Simulation summary

crystal & symmetry & functional & net magnetic moment [μB per atom] \\
\hline
PaLiKCl6 & P-31c & r²SCAN+rVV10 & 0.1 \\